Crystal  Symmetry  Case  Method  Result
monoclinic Al4CuPtIr2  No. 6  under uniaxial strain of -1% in the [100] direction  GGA-PBE  first-shell Cu bond distance (max.) 2.896 Å; strain averaged over the two transverse directions 0.375 %
orthorhombic Sn2CuAg5  No. 25  under uniaxial strain of -1.5% in the [100] direction  r²SCAN  first-shell Cu bond distance (max.) 3.032 Å; strain averaged over the two transverse directions 0.616 %
orthorhombic Al2CuTi  No. 44  under uniaxial strain of +1.5% in the [010] direction  GGA-PBE  first-shell Cu bond distance (max.) 2.930 Å
monoclinic Sc2Cu2S3Se  No. 5  under uniaxial strain of -3% in the [100] direction  GGA-PBEsol  first-shell Cu bond distance (max.) 2.439 Å